Compound  Space group  Method  Remark  Formation enthalpy [eV/atom]
InAl5Te3Se3  Cm  r2SCAN+D3(BJ)  -  -0.58
Ir-Co-Al compound IrCoAl2  P4/mmm  DFT (r2SCAN)  doubtful  -0.83